compound	case	theory	remark	reaction threshold energy from thermochemistry at 0 K [eV]
gas-phase dissociative electron attachment e⁻ + OSiMe3 → SiMe3⁻ + O	parent molecule: trimethylsiloxyl radical	ωB97M-V//ωB97X-D3(BJ)	not checked against measurements	4.14
polar dissociation of an isolated ZnCl₂(AsH₃) molecule to ZnCl(AsH₃)⁺ and Cl⁻ by electron impact	-	ωB97M-V//ωB97X-D3(BJ)	not checked against measurements	7.18